1. Ag3Sn4 (space group Amm2): PBE DOS within ~0.2 eV of E_F 0.389 states/eV per atom